optB88-vdW//rev-vdW-DF2 gives the loss of one H atom from adsorbed CH₂C(O)CHC(CH₂)O to the Mo(111) surface, leaving CH₂C(O)CHC(CH)O* and H* (remark: the same calculation in rev-vdW-DF2 missed its lab check) an activation barrier relative to the adsorbed reactant of 1.01 eV.

RPBE//rev-vdW-DF2 gives the loss of one F atom from adsorbed Al(CH₃)₃F to the Ru(0001) surface, leaving Al(CH₃)₃* and F* (remark: a bond is so stretched that an adsorbate may be little more than its pieces; a pose with a barely broken bond is lower; only an estimate, as no saddle converged; the top lies below the separated reactants or products) an activation barrier relative to the adsorbed reactant of 1.19 eV.